{"compound": "diffusion of Pd through the fcc Rh lattice", "method": "PBEsol", "remark": "the same calculation in r2SCAN missed its lab check", "migration barrier of the Pd_Rh–V_Rh complex [eV]": 2.00}